{"compound": "LiNbIr8", "space_group": "Cm", "method": "r2SCAN meta-GGA", "calculated energy band gap [eV]": 0.00}